Task: estimate the r2SCAN meta-GGA result for Au₃Pd₄Cr (space group #139) ((001)-layered antiferromagnetic order).
Answer: magnetic moment 0.00 Bohr magnetons per atom